Sc₃SbAs₂Se₃Te₆, sheet by HSEsol (remark: doubtful: it includes the strain energy of another functional's geometry) → energy of mixing from ScSbSeTe2 and ScAsSeTe2 as such sheets -4.336 meV/atom
Sc₃Sb₂AsSe₃Te₆, sheet by HSEsol (remark: doubtful: it includes the strain energy of another functional's geometry) → energy of mixing from ScSbSeTe2 and ScAsSeTe2 as such sheets -2.437 meV/atom